Q: What does HSE06 give for Re substituting for Sn in RhSn2 in I4/mcm (1 in 16)?
A: The substitution energy is 3.41 eV.

Q: What does vdW-DF2 give for substitutional Sn on the Si site (site 5 of 5) in Si5C7 in #6 (1/20 substitution) (remark: doubtful: it includes the strain energy of another functional's geometry)?
A: The substitution energy is 3.88 eV.

Task: estimate the PBEsol result for substitutional Ge on the Sc site (site 1 of 2) in Y3ScO6 in #148 (1/4 substitution).
Answer: substitution energy 6.63 eV

Q: What does PET-OMAD-S (machine-learned potential) give for substitutional S on the Se site (site 1 of 2) in Y5PtSe4 in #69 (1/12 substitution)?
A: The substitution energy is -0.46 eV.

Q: What does HSE06 give for substitutional As on the P site (site 3 of 4) in Ga2Al3P4Sb in #44 (1/12 substitution) (remark: doubtful: it includes the strain energy of another functional's geometry)?
A: The substitution energy is 0.14 eV.

Q: What does rVV10 give for substitutional S on the Br site (next to 3 Mn) in MnFeBr4 in #166 (1/16 substitution)?
A: The substitution energy is 1.04 eV.

Q: What does TM give for substitutional Sn on the In site in Mg4Pt2InAl in #187 (1/4 substitution) (remark: doubtful: it includes the strain energy of another functional's geometry)?
A: The substitution energy is -0.45 eV.

Task: estimate the HSE06 result for substitutional Al on the Co site in CoPtO4 in #109 (1/4 substitution).
Answer: substitution energy -4.73 eV

Task: estimate the PBEsol result for substitutional Ni on the Cu site in θ-CuGa2 (1/8 substitution) (remark: doubtful).
Answer: substitution energy -0.76 eV

Q: What does rSCAN give for Be substituting for B (site 2 of 4) in B3P2As in Pmm2 (1 in 12) (remark: doubtful: it includes the strain energy of another functional's geometry)?
A: The substitution energy is 1.04 eV.

Q: What does r²SCAN give for substitutional Sb on the Ge site in Zr5SnGe2 in #69 (1/8 substitution)?
A: The substitution energy is 0.32 eV.

Q: What does r2SCAN+D3(BJ)-ATM give for substitutional Bi on the Pt site (next to 6 Te) in Pt2Te3 in #12 (1/12 substitution) (remark: doubtful: it includes the strain energy of another functional's geometry)?
A: The substitution energy is 1.93 eV.

Q: What does r2SCAN+rVV10 give for Ti substituting for Sc in ScCu3Ga2 in P63/mmc (1 in 6) (remark: doubtful: it includes the strain energy of another functional's geometry)?
A: The substitution energy is 0.71 eV.

Task: estimate the r²SCAN result for substitutional Ir on the Cu site in CuBC4N4 in #215 (1/4 substitution).
Answer: substitution energy 1.84 eV

Q: What does r2SCAN+D3(BJ)-ATM give for substitutional P on the Se site in Ag2CdSnSe4 in #121 (1/20 substitution) (remark: doubtful: it includes the strain energy of another functional's geometry)?
A: The substitution energy is 1.39 eV.

Task: estimate the r2SCAN+SOC result for substitutional Ag on the Pt site in SrPtGa3 in #107 (1/5 substitution) (remark: doubtful: it includes the strain energy of another functional's geometry).
Answer: substitution energy 1.63 eV

Task: estimate the r²SCAN result for substitutional Sn on the Sb site in CdSb2O6 in #162 (1/6 substitution).
Answer: substitution energy 1.87 eV

Q: What does r2SCAN+D3(BJ) give for Zn substituting for Al (8-fold site) in Y3ScAl4 in P4/mmm (1 in 16) (remark: doubtful: it includes the strain energy of another functional's geometry)?
A: The substitution energy is -0.03 eV.

Q: What does r²SCAN give for substitutional Mg on the Sb site in BiSbAs2 in #160 (1/7 substitution) (remark: doubtful: it includes the strain energy of another functional's geometry)?
A: The substitution energy is -0.77 eV.

Task: estimate the r2SCAN+SOC result for substitutional Na on the Sr site (site 1 of 2) in BaSr2Cu in #160 (1/14 substitution) (remark: doubtful: it includes the strain energy of another functional's geometry).
Answer: substitution energy 0.65 eV

Q: What does r²SCAN give for substitutional Co on the Ti site in geikielite (MgTiO3) (1/8 substitution)?
A: The substitution energy is 8.01 eV.

Q: What does PBEsol give for Ni substituting for V in VCo3 in Pm-3m (1 in 8)?
A: The substitution energy is 2.01 eV.

Task: estimate the PBEsol result for Sn substituting for Sb in In4As3Sb in P1 (1 in 4).
Answer: substitution energy 0.78 eV

Q: What does BEEF-vdW give for substitutional Re on the Mg site in MgO (1/27 substitution) (remark: doubtful: it includes the strain energy of another functional's geometry)?
A: The substitution energy is 8.00 eV.

Task: estimate the PBEsol result for substitutional As on the N site (next to 5 Ti and 1 Zr) in ZrTi2Nb2N5 in #107 (1/25 substitution).
Answer: substitution energy 4.28 eV

Q: What does HSE06 give for substitutional Zn on the Co site in RuCo2PtAl4 in #12 (1/8 substitution) (remark: doubtful)?
A: The substitution energy is -1.09 eV.

Task: estimate the PBEsol result for Pb substituting for Al in ZrCo2Al in Fm-3m (1 in 8).
Answer: substitution energy 1.84 eV

Q: What does r²SCAN give for Te substituting for Se (site 1 of 2) in Y4AsSe3 in Cmmm (1 in 12)?
A: The substitution energy is 1.05 eV.

Q: What does PBEsol give for Ca substituting for Li in LiTiIrSi in F-43m (1 in 16)?
A: The substitution energy is 2.78 eV.

Task: estimate the r²SCAN result for substitutional P on the N site in Ti2ZnN in #194 (1/8 substitution).
Answer: substitution energy 3.59 eV

Q: What does r²SCAN give for In substituting for Pd (11-fold site) in Pd5AuAs in P4/mmm (1 in 20)?
A: The substitution energy is -0.20 eV.

Task: estimate the PET-OMat-S (machine-learned potential) result for Ag substituting for Ni (next to 6 Al and 7 Ni) in Ni5Al3 in Cmmm (1 in 20).
Answer: substitution energy 1.49 eV